{"formula": "SnGeSe4", "sg": "I-4", "case": "+1.5% biaxial strain in the (001) plane", "xc": "PET-OMat-S+D3(BJ) (machine-learned potential)", "remark": "doubtful: it relaxed to a cell whose proportions differ from the given one's by over 8%", "strain energy per atom [meV per atom]": 0.614, "average in-plane stress (tensile positive) [GPa]": 0.225}
{"formula": "SrTiO3", "sg": "Amm2", "case": "+1% biaxial strain in the (010) plane", "xc": "PBE", "strain energy per atom [meV per atom]": 2.092, "average in-plane stress (tensile positive) [GPa]": 2.943}
{"formula": "trigonal CdZnTe2", "sg": "P3m1", "case": "+0.75% uniaxial strain along [11-20]", "xc": "PBE", "strain energy per atom [meV per atom]": 0.167, "longitudinal stress in uniaxial tension (+) or compression (−) [GPa]": 0.314}
{"formula": "alpha-Ta2C", "sg": "P-3m1", "case": "+1% biaxial strain in the (0001) plane", "xc": "PET-OMat-S (machine-learned potential)", "strain energy per atom [meV per atom]": 3.819, "average in-plane stress (tensile positive) [GPa]": 4.302}
{"formula": "3R-MoSe2", "case": "-3% biaxial strain in the (0001) plane", "xc": "LDA", "strain energy per atom [meV per atom]": 27.04, "average in-plane stress (tensile positive) [GPa]": -7.653}
{"formula": "monoclinic In2GaAl3As6", "sg": "Cm", "case": "+2% biaxial strain in the (010) plane, other dimensions held", "xc": "SevenNet-l3i5 (machine-learned potential)", "strain energy per atom [meV per atom]": 8.433, "average in-plane stress (tensile positive) [GPa]": 2.540}
{"formula": "orthorhombic Fe3Pt3Pd2Ni4", "sg": "Pmm2", "case": "+1.12% shear strain between [010] and [100]", "xc": "EAM (force field)", "strain energy per atom [meV per atom]": 0.369, "shear stress τ [GPa]": 0.842}
{"formula": "W2MoSi4Ge2", "sg": "C2", "case": "-1.2% biaxial strain in the (001) plane", "xc": "LDA", "strain energy per atom [meV per atom]": 5.221, "average in-plane stress (tensile positive) [GPa]": -5.216}
{"formula": "monoclinic W3Ta5", "sg": "P2/m", "case": "+4.5% shear strain between [001] and [010]", "xc": "EAM (force field)", "strain energy per atom [meV per atom]": 9.437, "shear stress τ [GPa]": 3.905}
{"formula": "fct FePt", "case": "+1.5% biaxial strain in the (001) plane, other dimensions held", "xc": "MEAM (force field)", "strain energy per atom [meV per atom]": 9.331, "average in-plane stress (tensile positive) [GPa]": 7.164}
{"formula": "half-Heusler LuNiBi", "case": "-1.5% biaxial strain in the (001) plane", "xc": "r²SCAN", "strain energy per atom [meV per atom]": 6.920, "average in-plane stress (tensile positive) [GPa]": -3.286}
{"formula": "orthorhombic Sr2LaNbO6", "sg": "Pmm2", "case": "+1.5% biaxial strain in the (001) plane", "xc": "PBEsol", "strain energy per atom [meV per atom]": 2.413, "average in-plane stress (tensile positive) [GPa]": 1.463}
{"formula": "trigonal Ge2SbGaTe5", "sg": "P3m1", "case": "+0.5% biaxial strain in the (0001) plane", "xc": "rev-vdW-DF2", "strain energy per atom [meV per atom]": 0.225, "average in-plane stress (tensile positive) [GPa]": 0.340}
{"formula": "LiSb2", "sg": "Cmcm", "case": "-0.75% biaxial strain in the (100) plane", "xc": "PET-OMat-S (machine-learned potential)", "strain energy per atom [meV per atom]": 0.445, "average in-plane stress (tensile positive) [GPa]": -0.371}
{"formula": "orthorhombic La11Ni4In9", "sg": "Cmmm", "case": "+3.38% shear strain between [001] and [010]", "xc": "MACE-MPA-0 (machine-learned potential)", "strain energy per atom [meV per atom]": 2.859, "shear stress τ [GPa]": 0.972}
{"formula": "hexagonal YRu3Si2", "sg": "P6/mmm", "case": "-3% biaxial strain in the (0001) plane", "xc": "PET-OMAD-S (machine-learned potential)", "strain energy per atom [meV per atom]": 19.77, "average in-plane stress (tensile positive) [GPa]": -7.320}
{"formula": "monoclinic PtNi3GeSi3", "sg": "Pm", "case": "-1.5% uniaxial strain along [100]", "xc": "SevenNet-l3i5 (machine-learned potential)", "strain energy per atom [meV per atom]": 0.959, "longitudinal stress in uniaxial tension (+) or compression (−) [GPa]": -1.570}
{"formula": "rhombohedral MgZnO2", "sg": "R3m", "case": "+1.5% biaxial strain in the (0001) plane", "xc": "rigid-ion Morse (force field)", "strain energy per atom [meV per atom]": 3.818, "average in-plane stress (tensile positive) [GPa]": 3.387}
{"formula": "YBi2O4Cl", "sg": "P4/mmm", "case": "+1.5% biaxial strain in the (110) plane", "xc": "PBEsol", "strain energy per atom [meV per atom]": 3.467, "average in-plane stress (tensile positive) [GPa]": 2.465}
{"formula": "monoclinic InGaPAs", "sg": "Cm", "case": "+3% biaxial strain in the (001) plane, other dimensions held", "xc": "PET-OMat-S (machine-learned potential)", "strain energy per atom [meV per atom]": 18.22, "average in-plane stress (tensile positive) [GPa]": 3.624}
{"formula": "alpha-CdSO4", "sg": "Pmn21", "case": "-1.5% biaxial strain in the (001) plane", "xc": "PET-OMAD-S (machine-learned potential)", "strain energy per atom [meV per atom]": 2.069, "average in-plane stress (tensile positive) [GPa]": -1.755}
{"formula": "P-AuBr", "case": "+1.6% biaxial strain in the (001) plane", "xc": "rev-vdW-DF2", "strain energy per atom [meV per atom]": 1.507, "average in-plane stress (tensile positive) [GPa]": 0.512}
{"formula": "trigonal Ga2NP", "sg": "P3m1", "case": "-1.5% biaxial strain in the (0001) plane", "xc": "WC", "remark": "doubtful: it includes the strain energy of another functional's geometry", "strain energy per atom [meV per atom]": 0.805}
{"formula": "SnSiGeAs4", "sg": "P2", "case": "-0.5% biaxial strain in the (001) plane", "xc": "PBE", "strain energy per atom [meV per atom]": 0.314, "average in-plane stress (tensile positive) [GPa]": -0.407}